As$_{2}$Mo$_{2}$O (R-3m) (-1.5% axial strain in the [0001] direction) was studied in r2SCAN, where its unit-cell edge length a equals 4.250 Å, its cell length c equals 18.90 Å, its density equals 6.026 g/cm^3, its average nearest-neighbor distance ⟨d$_{NN}$⟩ equals 2.113 Å, its minimum distance from O to its nearest neighbors equals 1.884 Å and its maximum first-shell bond length around oxygen equals 1.884 Å.
Within r2SCAN, the hafnium niobium titanium silicide Hf$_{2}$NbTi$_{5}$Si$_{8}$ (Pmm2) is found to have a unit-cell edge length a of 3.633 Å, a b of 7.466 Å, a cell length c of 9.201 Å, a density of 6.082 g/cm^3, an average nearest-neighbor distance ⟨d$_{NN}$⟩ of 2.596 Å and a minimum distance from Nb to its nearest neighbors of 2.652 Å.